First-principles data

r2SCAN meta-GGA predicts that a (1 1 0)-oriented orthorhombic RhCuCaO4 surface (space group Imma, #74) (outermost layer half a plane of Ca, subsurface 2 O) has an outward relaxation of surface Ca atoms relative to the slab center of -0.06 angstrom.

r2SCAN meta-GGA predicts that a (1 1 0)-oriented cubic Al20Cr2Y surface (space group Fd-3m, #227) (outermost layer half a plane of CrAl, subsurface 2 Al) has an outward relaxation of surface Cr atoms relative to the slab center of 0.03 angstrom and an outward relaxation of surface Al atoms relative to the slab center of -0.32 angstrom.

r2SCAN meta-GGA predicts that a (1 1 -2)-oriented monoclinic AlHf4Si4 surface (space group C2/m, #12) (outermost layer half a plane of Al, subsurface Si) has an outward relaxation of surface Al atoms relative to the slab center of -0.11 angstrom.

r2SCAN meta-GGA gives the (001) surface of Nb5MoSn2 (space group P-4m2) (ending in half a plane of Mo over Nb2Sn) an outward relaxation of surface Mo atoms relative to the slab center of -0.30 angstrom.

r²SCAN+rVV10 predicts that the (110) surface of K3GdAs2S8 (space group C2/c) (ending in K over As) has an outward relaxation of surface K atoms relative to the slab center of -0.49 angstrom.

r2SCAN meta-GGA predicts that a (1 1 0)-oriented cubic Laves phase Mg2La surface (outermost layer half a plane of Mg, subsurface LaMg) has an outward relaxation of surface Mg atoms relative to the slab center of -0.17 angstrom.

r2SCAN meta-GGA predicts that the (10-12) surface of RbScCr2O8 (space group P-3m1) (ending in O over O and CrO2) has an outward relaxation of surface O atoms relative to the slab center of -0.22 angstrom.

r2SCAN meta-GGA gives a (1 0 3)-oriented tetragonal MgKP surface (space group P4/nmm, #129) (outermost layer KP, subsurface Mg) an outward relaxation of surface P atoms relative to the slab center of -0.14 angstrom and an outward relaxation of surface K atoms relative to the slab center of 0.10 angstrom.

r2SCAN meta-GGA predicts that a (1 0 2)-oriented tetragonal silver hexafluorotantalate surface (space group P4_2/mcm, #132) (outermost layer F, subsurface F and F) has an outward relaxation of surface F atoms relative to the slab center of 0.14 angstrom.

r2SCAN meta-GGA predicts that a (1 0 1)-oriented tetragonal Al4Mo2Yb surface (space group I4/mmm, #139) (outermost layer 2 Al, subsurface Mo) has an outward relaxation of surface Al atoms relative to the slab center of 0.02 angstrom.

r2SCAN meta-GGA predicts that a (10-11)-oriented hexagonal Zn2Sr2Sb2O surface (space group P6_3/mmc, #194) (outermost layer half a plane of SrZn2, subsurface O) has an outward relaxation of surface Sr atoms relative to the slab center of -0.31 angstrom and an outward relaxation of surface Zn atoms relative to the slab center of -0.45 angstrom.

r2SCAN meta-GGA predicts that a (0 1 0)-oriented wurtzite-stannite CdCu2SiS4 surface (outermost layer 2 S, subsurface 2 Cu) has an outward relaxation of surface S atoms relative to the slab center of 0.06 angstrom.

r2SCAN meta-GGA gives the (111) surface of thenardite (Na2SO4) (space group Fddd) (ending in Na over O) an outward relaxation of surface Na atoms relative to the slab center of -0.19 angstrom.

r2SCAN meta-GGA predicts that the (010) surface of Ba3Ag4Au2 (space group C2/m) (ending in Ba3Ag4Au2 over Ba3Ag4Au2) has an outward relaxation of surface Ba atoms relative to the slab center of -0.20 angstrom, an outward relaxation of surface Ag atoms relative to the slab center of 0.02 angstrom and an outward relaxation of surface Au atoms relative to the slab center of -0.10 angstrom.

r²SCAN+rVV10 gives a (01-11)-oriented trigonal Nd2TeS2 surface (space group P-3m1, #164) (outermost layer S, subsurface Nd) an outward relaxation of surface S atoms relative to the slab center of 0.08 angstrom.

r2SCAN meta-GGA gives a (1 1 0)-oriented double perovskite MgBa2TeO6 surface (outermost layer 2 O, subsurface Ba2MgTeO2) an outward relaxation of surface O atoms relative to the slab center of -0.13 angstrom.

r²SCAN+rVV10 gives a (10-17)-oriented rhombohedral GeAs2Se4 surface (space group R-3m, #166) (outermost layer half a plane of GeAs2Se2, subsurface Se) an outward relaxation of surface As atoms relative to the slab center of -0.23 angstrom, an outward relaxation of surface Se atoms relative to the slab center of 0.02 angstrom and an outward relaxation of surface Ge atoms relative to the slab center of -0.06 angstrom.

r2SCAN meta-GGA gives a (10-10)-oriented hexagonal potassium pyrophosphate surface (space group P6_3/mmc, #194) (outermost layer 2 K (out of K2P2O), subsurface 2 O, P2O (out of K2P2O) and 4 O) an outward relaxation of surface K atoms relative to the slab center of -0.33 angstrom.

r2SCAN meta-GGA predicts that a (0 0 1)-oriented monoclinic Pb2NbO8Se2Cl surface (space group P2_1, #4) (outermost layer Cl, subsurface Pb and O) has an outward relaxation of surface Cl atoms relative to the slab center of -0.40 angstrom.

r²SCAN+rVV10 predicts that a (2 0 -1)-oriented monoclinic TiCr2Te6 surface (space group C2/m, #12) (outermost layer 2 Te, subsurface Te) has an outward relaxation of surface Te atoms relative to the slab center of 0.04 angstrom.

r2SCAN meta-GGA gives a (1 0 1)-oriented tetragonal Zn11Sr surface (space group I4_1/amd, #141) (outermost layer half a plane of Zn, subsurface 2 Zn) an outward relaxation of surface Zn atoms relative to the slab center of -0.05 angstrom.

r2SCAN meta-GGA predicts that a (1 0 3)-oriented tetragonal Au2YSi2 surface (space group I4/mmm, #139) (outermost layer Au, subsurface Si) has an outward relaxation of surface Au atoms relative to the slab center of -0.33 angstrom.

r²SCAN+rVV10 gives a (0 1 0)-oriented orthorhombic C2H2AgClN2S2 surface (space group P2_12_12_1, #19) (outermost layer H, subsurface S, N and C) an outward relaxation of surface H atoms relative to the slab center of 0.12 angstrom.

r2SCAN meta-GGA gives a (1 0 1)-oriented orthorhombic TiZr2N surface (space group Immm, #71) (outermost layer Zr, subsurface TiN) an outward relaxation of surface Zr atoms relative to the slab center of -0.21 angstrom.

r2SCAN meta-GGA predicts that a (1 3 1)-oriented orthorhombic Mn5B6 surface (space group Cmmm, #65) (outermost layer B, subsurface Mn2B2) has an outward relaxation of surface B atoms relative to the slab center of -0.06 angstrom.

r2SCAN meta-GGA predicts that a (0 0 1)-oriented orthorhombic Ir3La2Sb4 surface (space group Pnma, #62) (outermost layer Sb (out of IrSb), subsurface half a plane of La, Ir (out of IrSb), Sb, La, IrSb2, Ir, Ir, IrSb2, La, Sb, IrSb, 2 La, IrSb and Sb) has an outward relaxation of surface Sb atoms relative to the slab center of 0.03 angstrom.

r2SCAN meta-GGA predicts that a (1 1 0)-oriented monoclinic SnSi2O6 surface (space group C2/c, #15) (outermost layer O, subsurface SnO) has an outward relaxation of surface O atoms relative to the slab center of 0.17 angstrom.

r2SCAN meta-GGA gives the (110) surface of epsilon-Bi2O3 (space group Pccn) (ending in BiO over BiO and 2 O) an outward relaxation of surface O atoms relative to the slab center of -0.01 angstrom and an outward relaxation of surface Bi atoms relative to the slab center of -0.04 angstrom.

r2SCAN meta-GGA predicts that the (111) surface of Co2FeGa (space group Fm-3m) (ending in half a plane of Ga over Co) has an outward relaxation of surface Ga atoms relative to the slab center of -0.09 angstrom.

r2SCAN meta-GGA predicts that a (10-11)-oriented hexagonal Ni3Fe surface (space group P6_3/mmc, #194) (outermost layer FeNi, subsurface 2 Ni) has an outward relaxation of surface Fe atoms relative to the slab center of -0.14 angstrom and an outward relaxation of surface Ni atoms relative to the slab center of -0.16 angstrom.

r2SCAN meta-GGA gives the (130) surface of Zr4CuO2 (space group Cmcm) (ending in Cu over Zr) an outward relaxation of surface Cu atoms relative to the slab center of 0.04 angstrom.

r2SCAN meta-GGA predicts that a (1 0 1)-oriented tetragonal AgTh2 surface (space group I4/mcm, #140) (outermost layer Th, subsurface Ag) has an outward relaxation of surface Th atoms relative to the slab center of -0.21 angstrom.